Calculated properties

compound, space group, system, functional, surface energy per unit area [J/m^2]
MgCdSe2, P3m1, "(11-20) surface, 4.3 Å film", MACE-MPA-0 (machine-learned potential), 0.29